{"formula": "monoclinic AgInAl4Te8", "sg": "C2", "xc": "r2SCAN+rVV10", "nearest neighbours (Al–Te) [Å]": 2.58, "nearest neighbours (Ag–Te) [Å]": 2.77, "nearest neighbours (In–Te) [Å]": 2.82}
{"formula": "Co5Ga4Ge", "sg": "P4/mmm", "xc": "r2SCAN", "density [g/cm³]": 9.15}
{"formula": "triclinic C9H17NO3", "sg": "P-1", "xc": "r2SCAN+rVV10 shifted to the HSE06 gap", "refractive index at 589 nm (at 37° from b)": 1.57, "refractive index at 589 nm (at 52° from c)": 1.61, "refractive index at 589 nm (at 46° from a)": 1.67}
{"formula": "MgZnSi2As4", "sg": "I-4", "xc": "r2SCAN", "r2SCAN gap without the coupling [eV]": 1.49}
{"formula": "orthorhombic TlClO4", "sg": "Pnma", "xc": "r2SCAN", "nearest neighbours (Cl–O) [Å]": 1.44, "nearest neighbours (Tl–O) [Å]": 2.96}
{"formula": "NbRuRhIr", "sg": "Pmmm", "xc": "r2SCAN", "absorption of a small sphere in water (400 to 700 nm) [μm²/μm³]": 6.1, "absorption of a small sphere in water (700 to 1350 nm) [μm²/μm³]": 3.5}
{"formula": "CrTi3S8", "sg": "R-3m", "xc": "r2SCAN+rVV10", "formation energy [eV per atom]": -1.30}
{"formula": "tetragonal CrRh2Au", "sg": "P4/mmm", "xc": "r2SCAN", "unscreened plasma energy of free electrons [eV]": 5.19, "least unscreened plasma energy over polarisations [eV]": 3.40, "lowest plasmon [eV]": 10.26, "plasmonic quality −ε1/ε2 at 633 nm": 0.49, "sunlight absorbed by an opaque piece [%]": 28, "daylight through a 10 nm film [%]": 14}
{"formula": "tetragonal MnNi6As", "sg": "P4/mmm", "xc": "r2SCAN", "shear modulus [GPa]": 87.7, "Young's modulus [GPa]": 228, "Poisson ratio": 0.30, "density [g/cm³]": 8.92, "hydrostatic bulk modulus [GPa]": 191, "universal anisotropy index": 0.51}
{"formula": "tetragonal ZrAu2Al2", "sg": "P4/nmm", "xc": "r2SCAN", "bulk modulus [GPa]": 136}
{"formula": "orthorhombic CoVTe4", "sg": "Pmn2_1", "xc": "r2SCAN+rVV10", "formation energy [eV per atom]": -0.30}
{"formula": "orthorhombic BaLaFeO4", "sg": "Pnma", "xc": "HSE06", "calculated least direct gap [eV]": 3.59}